Calculated properties

Compound & Space group & Case & Method & Remark & Surface formation energy [J/m²] \\
\hline
In₁₆Se₇S₁₆F(110) & Pm, no. 6 & - & r2SCAN & - & 0.35 \\
BiSbSe₂S₂(132) & Cmc2₁, no. 36 & - & r2SCAN+rVV10 & - & 0.42 \\
AgTl₃I₄(012) & Pmmn, no. 59 & - & r2SCAN+rVV10 & - & 0.28 \\
Ni₂MgLi₂(011̄2) & R3̄m, no. 166 & non-spin-polarized & PBEsol & perhaps lowered by a distortion & 0.71 \\
Be₃Zn₂₄S₂₆(111) & Cm, no. 8 & - & r2SCAN & - & 0.52 \\
Pt₃Pd₄Ni₂(001) & Cmmm, no. 65 & - & r2SCAN & - & 2.02 \\
AlGaP₂(011̄5) & R3m, no. 160 & - & r2SCAN & may be polar & 1.28 \\
chalcopyrite GaCuTe₂(102) & I4̄2d, no. 122 & - & r2SCAN+rVV10 & - & 0.54 \\